DFT results

At the DFT-PBEsol level, Rh2HfMg [Fm-3m] shows a calculated energy band gap of 0.00 eV.